Calculated properties

With r²SCAN ΔSCF on r²SCAN+rVV10 geometries, we obtain for a surface Ta atom (bonded to 10 Ta, and to Cl and W of the adsorbate; 0.2 Å above the adsorbate-free surface's top heavy atom) beside reacted WCl5 (split into ClW (on Ta) and 4 × Cl (on Ta)) on clean Ta(110) surface (surface concentration Γ = 0.81 nm⁻²) (remark: its lab check passed, but had no case like this; other products may be lower) a Ta 4f7/2 core-level binding energy relative to EF (calibrated against one experimental peak) of 22.25 eV, a Ta 4f7/2 core-level shift with respect to the substrate line of 0.69 eV, a Ta 4f7/2 initial-state shift vs. the substrate line of 0.74 eV and a final-state (screening) contribution to the Ta 4f7/2 binding energy shift from the substrate line of -0.05 eV.
Calculations on a surface Ta atom (bonded to 5 N, and to Si of the adsorbate; 0.5 Å below the adsorbate-free surface's top heavy atom) beside intact adsorbed SiHCl3 on clean, distorted cubic TaN(100) surface (surface concentration Γ = 0.65 nm⁻²) with RPBE ΔSCF on r²SCAN+rVV10 geometries (remark: its lab check passed, but had no case like this; the thin slab distorts; the surface is metastable, as it has a lower form; partly dissociated, with a bond stretched by over 18%; the slab is probably too thin, so it may be 0.4 eV off; its calibration, in a metal, may not carry over; at best metastable, as a reacted form is lower) yield a Ta 4f7/2 core-level binding energy relative to EF (calibrated against one experimental peak) of 23.58 eV.